Relaxed structures from a DFT study of In on Si's site at the Si core of the Lomer edge dislocation in SiC (F-43m)

They can include metastable forms and reference structures, such as a clean host or a free molecule. Learned potentials proposed many of the starting structures, and made any amorphous part.

The defect in the dipole's cell (C280InSi279, charge -1), relaxed in r2SCAN:
560
Lattice="15.3561 -15.482 -1.5404 15.3562 15.482 1.5401 0 0 12.3218" pbc="T T T"
Si 15.315 -13.822 0
C 13.917 -12.656 0
C 16.967 -12.724 0.001
Si 15.747 -9.397 0
Si 18.825 -9.439 0.001
Si 12.739 -9.323 -0.001
Si 9.729 -9.205 0
C 14.277 -8.266 0
C 17.312 -8.302 0
C 20.431 -8.349 0
C 8.187 -8.194 0.001
C 11.275 -8.213 0
Si 6.64 -5.195 0.04
Si 9.735 -5.195 0.039
Si 12.729 -5.069 0
Si 15.73 -4.989 0.001
Si 18.819 -4.948 0
Si 21.966 -4.878 0
Si 25.122 -4.878 0
C 5.183 -4.058 0.001
C 11.191 -4.058 0.001
C 14.167 -3.909 0.001
C 17.216 -3.861 0
C 20.339 -3.79 0
C 26.748 -3.79 0
C 23.544 -3.691 0
Si 7.03 -1.008 -0.002
Si 9.345 -1.008 -0.002
Si 4.176 -0.677 -0.005
Si 12.198 -0.677 -0.005
Si 1.124 -0.585 -0.001
Si 15.251 -0.585 -0.001
Si 18.355 -0.517 0
Si 28.732 -0.517 0
Si 21.55 -0.365 0
Si 25.538 -0.365 0
C 8.187 -4.329 0.218
C 15.069 -14.909 1.54
Si 14.076 -11.568 1.54
Si 17.123 -11.631 1.541
C 18.756 -10.553 1.542
C 15.664 -10.49 1.541
C 12.681 -10.38 1.539
Si 8.187 -7.189 1.55
Si 14.287 -7.196 1.541
Si 17.323 -7.191 1.541
Si 20.434 -7.201 1.54
Si 23.543 -7.205 1.54
C 12.78 -6.121 1.542
C 15.789 -6.083 1.541
C 18.867 -6.073 1.541
C 21.988 -6.033 1.54
Si 5.26 -3.013 1.538
Si 11.114 -3.013 1.538
Si 14.035 -2.822 1.539
Si 17.093 -2.759 1.54
Si 20.254 -2.666 1.54
Si 26.833 -2.666 1.54
Si 23.544 -2.536 1.54
C 6.777 -2.04 1.539
C 9.598 -2.04 1.539
C 3.932 -1.757 1.54
C 12.443 -1.757 1.54
C 15.462 -1.672 1.54
C 18.557 -1.613 1.54
C 28.53 -1.613 1.54
C 21.77 -1.481 1.54
C 25.317 -1.481 1.54
Si 6.226 1.453 1.547
Si 10.149 1.453 1.547
Si 3.047 1.6 1.54
Si 13.328 1.6 1.54
Si 16.416 1.66 1.54
Si 19.438 1.756 1.54
Si 27.649 1.757 1.54
Si 22.255 2.085 1.54
Si 24.832 2.084 1.54
C 8.187 2.425 1.544
C 4.771 2.671 1.547
C 11.603 2.671 1.547
C 14.764 2.758 1.541
C 17.814 2.826 1.54
C 20.7 3.045 1.54
C 26.387 3.045 1.54
C 23.544 3.32 1.54
Si 6.621 5.949 1.54
Si 9.754 5.949 1.54
Si 12.905 6.043 1.541
Si 15.984 6.085 1.54
Si 18.992 6.159 1.539
Si 22.002 6.277 1.541
C 8.187 7.115 1.54
C 11.3 7.133 1.541
C 14.418 7.18 1.541
C 17.454 7.216 1.54
C 20.456 7.269 1.54
Si 19.002 10.413 1.541
Si 12.912 10.534 1.541
Si 16.001 10.492 1.541
C 14.515 11.621 1.541
C 17.564 11.572 1.541
Si 11.287 -7.208 1.554
C 6.614 -6.219 1.571
C 9.761 -6.219 1.571
Si 8.187 -3.185 1.585
Si 15.317 -13.824 3.08
C 13.919 -12.658 3.079
C 16.969 -12.725 3.08
Si 15.748 -9.397 3.081
Si 18.825 -9.437 3.081
Si 12.745 -9.332 3.084
Si 9.732 -9.214 3.083
C 14.279 -8.268 3.081
C 17.312 -8.301 3.081
C 20.431 -8.348 3.081
C 8.187 -8.21 3.085
C 11.283 -8.23 3.089
Si 6.649 -5.172 3.087
Si 9.726 -5.172 3.087
Si 12.729 -5.072 3.08
Si 15.727 -4.988 3.081
Si 18.818 -4.947 3.081
Si 21.965 -4.878 3.081
Si 25.122 -4.878 3.081
C 8.187 -4.184 3.114
C 5.182 -4.058 3.081
C 11.193 -4.058 3.081
C 14.161 -3.906 3.081
C 17.213 -3.86 3.081
C 20.338 -3.79 3.081
C 26.749 -3.79 3.081
C 23.544 -3.691 3.081
Si 7.038 -1.032 3.078
Si 9.337 -1.033 3.078
Si 4.181 -0.676 3.079
Si 12.193 -0.676 3.079
Si 1.129 -0.584 3.08
Si 15.245 -0.584 3.08
Si 18.352 -0.517 3.08
Si 28.735 -0.517 3.08
Si 21.549 -0.365 3.08
Si 25.539 -0.365 3.08
C 5.895 0.386 3.082
C 10.479 0.386 3.082
C 2.8 0.516 3.081
C 13.575 0.516 3.08
C 16.662 0.573 3.08
C 19.759 0.67 3.08
C 27.328 0.67 3.08
C 22.725 1.066 3.08
C 24.362 1.066 3.08
Si 8.187 3.584 3.082
Si 4.903 3.77 3.083
Si 11.472 3.77 3.083
Si 14.608 3.851 3.081
Si 17.656 3.914 3.08
Si 20.608 4.098 3.08
Si 26.479 4.098 3.08
Si 23.544 4.287 3.08
C 6.594 4.791 3.082
C 9.78 4.791 3.082
C 12.974 4.929 3.083
C 16.067 4.992 3.081
C 19.05 5.102 3.08
C 22.012 5.266 3.079
C 25.075 5.266 3.079
Si 11.297 8.281 3.081
Si 14.408 8.291 3.081
Si 17.444 8.286 3.081
Si 20.444 8.273 3.094
C 9.743 9.449 3.081
C 12.864 9.409 3.081
C 15.942 9.399 3.082
C 18.95 9.36 3.082
Si 14.638 12.723 3.08
Si 17.696 12.66 3.079
C 16.269 13.81 3.08
C 15.069 -14.909 4.621
Si 14.079 -11.573 4.621
Si 17.124 -11.631 4.62
C 18.757 -10.554 4.619
C 15.666 -10.491 4.62
C 12.685 -10.389 4.621
Si 8.187 -7.193 4.621
Si 11.276 -7.199 4.621
Si 14.285 -7.197 4.621
Si 17.322 -7.19 4.621
Si 20.433 -7.201 4.621
Si 23.543 -7.205 4.621
C 6.636 -6.193 4.621
C 9.739 -6.193 4.621
C 12.776 -6.121 4.621
C 15.786 -6.081 4.621
C 18.865 -6.072 4.621
C 21.988 -6.032 4.621
Si 8.187 -3.172 4.621
Si 5.257 -3.015 4.621
Si 11.118 -3.015 4.621
Si 14.035 -2.822 4.621
Si 17.092 -2.758 4.621
Si 20.254 -2.666 4.621
Si 26.834 -2.666 4.621
Si 23.544 -2.536 4.621
C 6.772 -2.039 4.621
C 9.603 -2.04 4.621
C 3.932 -1.757 4.621
C 12.443 -1.757 4.621
C 15.461 -1.671 4.621
C 18.557 -1.612 4.621
C 28.53 -1.612 4.621
C 21.77 -1.48 4.621
C 25.318 -1.48 4.621
Si 6.232 1.44 4.621
Si 10.142 1.439 4.621
Si 3.05 1.598 4.621
Si 13.325 1.598 4.621
Si 16.414 1.658 4.62
Si 19.437 1.755 4.62
Si 27.651 1.755 4.62
Si 22.254 2.084 4.62
Si 24.833 2.083 4.62
C 8.187 2.418 4.621
C 4.778 2.663 4.621
C 11.597 2.662 4.621
C 14.761 2.757 4.621
C 17.812 2.824 4.62
C 20.699 3.043 4.619
C 26.388 3.043 4.619
C 23.544 3.319 4.619
Si 6.621 5.951 4.621
Si 9.754 5.951 4.621
Si 12.906 6.045 4.621
Si 15.983 6.085 4.621
Si 18.986 6.15 4.625
Si 21.999 6.268 4.623
C 8.187 7.116 4.621
C 11.3 7.134 4.621
C 14.418 7.181 4.621
C 17.452 7.214 4.621
C 20.448 7.252 4.629
Si 19.002 10.41 4.62
Si 12.913 10.535 4.621
Si 16.004 10.494 4.621
C 14.518 11.622 4.621
C 17.57 11.575 4.621
C 8.187 -4.184 6.128
Si 15.316 -13.823 6.162
C 13.918 -12.658 6.162
C 16.967 -12.724 6.161
Si 15.748 -9.398 6.161
Si 18.826 -9.439 6.16
Si 12.745 -9.332 6.157
Si 9.732 -9.215 6.159
C 14.279 -8.268 6.16
C 17.313 -8.302 6.16
C 20.431 -8.349 6.161
C 8.187 -8.211 6.157
C 11.283 -8.23 6.152
Si 6.649 -5.172 6.154
Si 9.726 -5.172 6.154
Si 12.729 -5.072 6.161
Si 15.727 -4.988 6.161
Si 18.818 -4.947 6.161
Si 21.965 -4.878 6.161
Si 25.122 -4.878 6.161
C 5.182 -4.058 6.161
C 11.193 -4.058 6.16
C 14.161 -3.906 6.161
C 17.213 -3.86 6.161
C 20.338 -3.79 6.161
C 26.749 -3.79 6.161
C 23.544 -3.691 6.161
Si 7.038 -1.032 6.164
Si 9.337 -1.033 6.164
Si 4.181 -0.676 6.163
Si 12.193 -0.676 6.162
Si 1.129 -0.584 6.162
Si 15.245 -0.584 6.162
Si 18.352 -0.517 6.161
Si 28.736 -0.517 6.161
Si 21.549 -0.365 6.161
Si 25.539 -0.365 6.161
C 5.895 0.386 6.16
C 10.479 0.386 6.16
C 2.8 0.516 6.161
C 13.575 0.516 6.161
C 16.662 0.573 6.161
C 19.759 0.67 6.161
C 27.328 0.67 6.161
C 22.725 1.067 6.161
C 24.362 1.066 6.161
Si 8.187 3.584 6.16
Si 4.904 3.77 6.159
Si 11.471 3.769 6.159
Si 14.607 3.85 6.161
Si 17.652 3.909 6.161
Si 20.606 4.094 6.161
Si 26.482 4.094 6.161
Si 23.544 4.283 6.161
C 6.595 4.791 6.16
C 9.78 4.791 6.16
C 12.973 4.928 6.159
C 16.065 4.991 6.161
C 19.045 5.093 6.161
C 22.011 5.258 6.161
C 25.077 5.258 6.161
Si 11.298 8.281 6.161
Si 14.409 8.291 6.161
Si 17.446 8.285 6.161
Si 20.455 8.283 6.161
C 9.743 9.45 6.161
C 12.866 9.409 6.161
C 15.945 9.4 6.161
C 18.954 9.361 6.161
Si 14.639 12.724 6.161
Si 17.696 12.66 6.161
C 16.269 13.811 6.161
C 15.066 -14.908 7.702
Si 14.075 -11.568 7.702
Si 17.123 -11.631 7.701
C 18.757 -10.555 7.701
C 15.664 -10.49 7.701
C 12.68 -10.38 7.702
Si 8.187 -7.189 7.692
Si 11.287 -7.209 7.688
Si 14.287 -7.197 7.701
Si 17.324 -7.191 7.701
Si 20.434 -7.202 7.701
Si 23.543 -7.206 7.701
C 6.614 -6.219 7.671
C 9.761 -6.219 7.671
C 12.781 -6.122 7.7
C 15.789 -6.083 7.7
C 18.867 -6.073 7.701
C 21.988 -6.033 7.701
Si 8.187 -3.185 7.657
Si 5.26 -3.013 7.704
Si 11.114 -3.013 7.704
Si 14.035 -2.822 7.703
Si 17.093 -2.759 7.702
Si 20.254 -2.666 7.701
Si 26.833 -2.666 7.701
Si 23.544 -2.536 7.701
C 6.777 -2.04 7.703
C 9.598 -2.04 7.703
C 3.932 -1.757 7.702
C 12.443 -1.757 7.702
C 15.462 -1.672 7.702
C 18.557 -1.613 7.701
C 28.53 -1.613 7.701
C 21.77 -1.48 7.701
C 25.317 -1.48 7.701
Si 6.226 1.453 7.695
Si 10.149 1.453 7.695
Si 3.048 1.6 7.702
Si 13.327 1.6 7.702
Si 16.415 1.659 7.702
Si 19.437 1.755 7.702
Si 27.65 1.756 7.702
Si 22.255 2.084 7.702
Si 24.833 2.084 7.702
C 8.187 2.425 7.697
C 4.771 2.671 7.695
C 11.603 2.671 7.695
C 14.763 2.758 7.701
C 17.813 2.824 7.702
C 20.7 3.043 7.702
C 26.388 3.044 7.702
C 23.544 3.319 7.703
Si 6.621 5.949 7.701
Si 9.754 5.949 7.701
Si 12.905 6.043 7.701
Si 15.983 6.084 7.701
Si 18.986 6.15 7.697
Si 21.999 6.267 7.699
C 8.187 7.115 7.701
C 11.3 7.133 7.701
C 14.418 7.179 7.701
C 17.452 7.214 7.701
C 20.448 7.252 7.693
Si 19.002 10.41 7.702
Si 12.913 10.535 7.701
Si 16.004 10.494 7.701
C 14.518 11.622 7.701
C 17.57 11.575 7.701
C 8.187 -4.329 9.023
Si 15.314 -13.823 9.242
C 13.916 -12.656 9.242
C 16.966 -12.724 9.242
Si 15.747 -9.397 9.242
Si 18.825 -9.44 9.241
Si 12.739 -9.323 9.243
Si 9.729 -9.205 9.241
C 14.277 -8.266 9.242
C 17.312 -8.302 9.241
C 20.431 -8.349 9.241
C 8.187 -8.194 9.241
C 11.275 -8.213 9.242
Si 6.64 -5.195 9.202
Si 9.735 -5.195 9.202
Si 12.729 -5.069 9.241
Si 15.73 -4.99 9.241
Si 18.819 -4.948 9.241
Si 21.966 -4.878 9.241
Si 25.122 -4.878 9.241
C 5.183 -4.058 9.241
C 11.191 -4.058 9.241
C 14.167 -3.909 9.24
C 17.216 -3.861 9.241
C 20.339 -3.79 9.241
C 26.748 -3.791 9.241
C 23.544 -3.691 9.241
Si 7.029 -1.008 9.244
Si 9.345 -1.008 9.244
Si 4.176 -0.677 9.247
Si 12.198 -0.677 9.246
Si 1.125 -0.585 9.244
Si 15.25 -0.585 9.243
Si 18.355 -0.517 9.242
Si 28.733 -0.517 9.242
Si 21.55 -0.365 9.242
Si 25.538 -0.365 9.242
C 5.887 0.412 9.223
C 10.488 0.412 9.222
C 2.795 0.517 9.241
C 13.58 0.517 9.241
C 16.665 0.574 9.242
C 19.761 0.67 9.242
C 27.326 0.67 9.242
C 22.725 1.067 9.242
C 24.362 1.066 9.242
Si 8.187 3.581 9.242
Si 4.904 3.767 9.241
Si 11.471 3.766 9.241
Si 14.608 3.85 9.242
Si 17.656 3.914 9.242
Si 20.608 4.098 9.242
Si 26.479 4.098 9.242
Si 23.544 4.287 9.242
C 6.594 4.789 9.241
C 9.78 4.789 9.241
C 12.974 4.926 9.241
C 16.067 4.992 9.242
C 19.051 5.102 9.242
C 22.012 5.266 9.243
C 25.075 5.266 9.243
Si 11.297 8.28 9.241
Si 14.407 8.29 9.241
Si 17.443 8.285 9.241
Si 20.444 8.273 9.228
C 9.743 9.449 9.241
C 12.864 9.408 9.241
C 15.942 9.399 9.241
C 18.95 9.36 9.24
Si 14.638 12.723 9.242
Si 17.696 12.66 9.243
C 16.269 13.81 9.242
C 15.065 -14.908 10.782
Si 14.074 -11.567 10.782
Si 17.122 -11.631 10.782
C 18.757 -10.555 10.782
C 15.664 -10.49 10.782
C 12.679 -10.379 10.782
Si 8.187 -7.175 10.782
Si 11.27 -7.185 10.782
Si 14.284 -7.195 10.782
Si 17.323 -7.191 10.782
Si 20.433 -7.202 10.782
Si 23.543 -7.206 10.781
C 6.64 -6.174 10.782
C 9.735 -6.174 10.782
C 12.777 -6.118 10.782
C 15.787 -6.082 10.782
C 18.866 -6.073 10.782
C 21.988 -6.033 10.782
In 8.187 -3.261 10.782
Si 5.235 -2.993 10.782
Si 11.14 -2.993 10.782
Si 14.059 -2.823 10.782
Si 17.102 -2.759 10.782
Si 20.258 -2.666 10.782
Si 26.83 -2.666 10.782
Si 23.544 -2.536 10.782
C 6.626 -1.889 10.782
C 9.749 -1.889 10.782
C 3.879 -1.763 10.782
C 12.496 -1.762 10.782
C 15.484 -1.673 10.782
C 18.566 -1.613 10.782
C 28.521 -1.613 10.782
C 21.773 -1.481 10.782
C 25.315 -1.481 10.782
Si 6.227 1.442 10.782
Si 10.147 1.442 10.782
Si 3.046 1.598 10.782
Si 13.329 1.598 10.782
Si 16.417 1.659 10.782
Si 19.438 1.756 10.782
Si 27.649 1.757 10.782
Si 22.255 2.085 10.782
Si 24.832 2.085 10.782
C 8.187 2.421 10.782
C 4.773 2.666 10.782
C 11.602 2.666 10.782
C 14.765 2.758 10.782
C 17.815 2.826 10.782
C 20.701 3.045 10.782
C 26.387 3.045 10.782
C 23.544 3.32 10.782
Si 6.621 5.948 10.782
Si 9.754 5.948 10.782
Si 12.905 6.042 10.782
Si 15.984 6.085 10.782
Si 18.992 6.159 10.783
Si 22.002 6.277 10.781
C 8.187 7.114 10.782
C 11.3 7.132 10.782
C 14.418 7.179 10.782
C 17.454 7.216 10.782
C 20.456 7.269 10.782
Si 19.002 10.413 10.782
Si 12.912 10.534 10.782
Si 16.001 10.492 10.781
C 14.515 11.621 10.782
C 17.563 11.572 10.781
C 5.887 0.412 12.341
C 10.488 0.412 12.341
C 2.794 0.517 12.323
C 13.58 0.517 12.323
C 16.666 0.574 12.322
C 19.762 0.671 12.322
C 27.326 0.671 12.322
C 22.725 1.067 12.322
C 24.362 1.067 12.322
Si 8.187 3.581 12.322
Si 4.903 3.767 12.323
Si 11.471 3.766 12.323
Si 14.609 3.851 12.322
Si 17.657 3.915 12.322
Si 20.609 4.1 12.322
Si 26.478 4.1 12.322
Si 23.544 4.288 12.322
C 6.594 4.789 12.322
C 9.78 4.789 12.322
C 12.974 4.927 12.323
C 16.067 4.992 12.322
C 19.052 5.103 12.322
C 22.013 5.269 12.322
C 25.074 5.269 12.322
Si 11.297 8.28 12.322
Si 14.408 8.291 12.322
Si 17.447 8.287 12.322
Si 20.461 8.297 12.322
C 9.743 9.449 12.322
C 12.865 9.408 12.322
C 15.943 9.399 12.322
C 18.954 9.364 12.322
Si 14.629 12.723 12.322
Si 17.672 12.659 12.322
C 16.247 13.809 12.322
